DFT results

When orthorhombic intermetallic La8InGa2 [Immm] is calculated with r²SCAN, the density of states at the Fermi energy is 0.97 per eV per atom.
We ran r²SCAN on Ti5Si2P [I4/mcm] and found that its heat of formation is -0.90 eV per atom.